DFT results

We ran PBE on Ho2Co2Pb [P4/mbm] and found that its formation energy from the elements is -0.25 eV atom⁻¹.

We ran PBE on TiCoAs [Pnma] and found that its formation energy from the elements is -0.79 eV atom⁻¹.

We ran SevenNet-0 (machine-learned potential) on sodium hexafluoroyttrate [Fm-3m] and found that its formation energy from the elements is -3.11 eV atom⁻¹.

We ran r²SCAN on Pt2BeSi [Fm-3m] and found that its formation energy from the elements is -0.46 eV atom⁻¹.

When KNaSn7 [P3m1] is calculated with PBE, the formation energy from the elements is -0.11 eV atom⁻¹.

We ran PBE on HfMoO5 [C2] (remark: doubtful: it includes the strain energy of another functional's geometry) and found that its formation energy from the elements is -2.49 eV atom⁻¹.

We ran PBE on HfNbGe2 [R-3m] and found that its formation energy from the elements is -0.35 eV atom⁻¹.

When ordered GeSe0.375Te0.625 [Cm] is calculated with SCAN (remark: doubtful: it includes the strain energy of another functional's geometry), the formation energy from the elements is -0.08 eV atom⁻¹.